First-principles data

DFT-r2SCAN predicts that GeOCl2 in Cmc2_1, No. 36 has a maximum phonon frequency ω_max at the Gamma point (no NAC) of 896 cm⁻¹, a frequency of the most intense Raman mode in the 120–400 cm⁻¹ range of 220 cm⁻¹, a Raman efficiency of the most intense line between 120 and 400 cm⁻¹ of 34.6 10⁻⁹ per cm and steradian, a differential Raman cross-section per unit volume summed over all non-LO lines between 120 and 400 cm⁻¹ of 101.2 10⁻⁹ per cm and steradian and an integrated intensity of the strongest Raman peak between 120 and 400 cm⁻¹ relative to the whole spectrum of 8 %.
r²SCAN+rVV10 predicts that K2YbH2F2 in I4/mmm, No. 139 has a maximum phonon frequency ω_max at the Gamma point (no NAC) of 1115 cm⁻¹, a frequency ω of the phonon with the highest infrared intensity of 264 cm⁻¹, a fraction of the total IR intensity in the strongest line of 55 %, an IR intensity of the strongest mode of 2941 km/mol per formula unit and a volume-normalised total infrared band strength of 39.51 km/mol per Å³.
r²SCAN+rVV10 predicts that RbGeCl3 in P2_1/m, No. 11 has a maximum phonon frequency ω_max at the Gamma point (no NAC) of 327 cm⁻¹, a frequency of the most intense Raman mode in the 120–400 cm⁻¹ range of 251 cm⁻¹, a Raman efficiency of the most intense line between 120 and 400 cm⁻¹ of 399.5 10⁻⁹ per cm and steradian, a differential Raman cross-section per unit volume summed over all non-LO lines between 120 and 400 cm⁻¹ of 814.1 10⁻⁹ per cm and steradian and an integrated intensity of the strongest Raman peak between 120 and 400 cm⁻¹ relative to the whole spectrum of 45 %.
DFT-r2SCAN predicts that LaAlSi2 in P-3m1, No. 164 has a maximum phonon frequency ω_max at the Gamma point (no NAC) of 381 cm⁻¹, a wavenumber of the softest optical phonon of 83 cm⁻¹ and a root-mean-square vibrational frequency of 238 cm⁻¹.